formula	symmetry	functional	DOS within ~0.4 eV of E_F [states/eV per atom]
orthorhombic Mo4Cr3	Cmmm	HSE06 hybrid DFT	0.586